Formula & Symmetry & Case & Functional & Remark & Migration barrier for O by vacancies along the easiest path [eV] \\
\hline
KAg2SbO4 & P4122 & ion: O, by: vacancy, directions: 1 & r2SCAN (on a learned potential's structures, which DFT didn't relax again where its forces were small, with any size correction from that potential's own relaxations) & here with no correction for the supercell's size & 0.62 \\